Calculated properties

We ran PBE on CrFeBSb (Pmn2<sub>1</sub>) and found that its volume is 13.8 Å³ per atom.